crystal  symmetry  theory  absorption cross section per particle volume (C_abs/V) for a small sphere immersed in water, 400 to 700 nm [μm²/μm³]  absorption cross section per particle volume (C_abs/V) for a small sphere immersed in water, 700 to 1350 nm [μm²/μm³]
Ti2Ru3Si  Cmmm  DFT-r2SCAN  6.0  1.7
Rh3SnB  I4/mcm  DFT-r2SCAN  14  4.0
Pd3AuZn4  P4/mmm  DFT-r2SCAN  31  2.6
V2ZnAl  P4/mmm  DFT-r2SCAN  9.2  3.3
Ba2PtZn  Amm2  DFT-r2SCAN  26  8.0
Ca2Pt2Au  Immm  DFT-r2SCAN  18  8.5
Ti2MnFeIr2Al2  P-4m2  DFT-r2SCAN  9.2  5.5
La2AuAl3  Fmmm  DFT-r2SCAN  21  7.0
TaVGe  P-62m  DFT-r2SCAN  11  3.1
Y2NiIr2  Immm  DFT-r2SCAN  15  4.7
Sc11Cu4Al9  Cmmm  DFT-r2SCAN  16  5.2
WBe12  I4/mmm  DFT-r2SCAN  16  4.7
Zr2FeZn3  R-3m  DFT-r2SCAN  17  4.5
Pd7Te3  C2/m  DFT-r2SCAN  19  5.0
TaNiB3  Cmcm  DFT-r2SCAN  13  4.8
Ba6Bi2NS  Fm-3m  r2SCAN+rVV10  9.7  6.8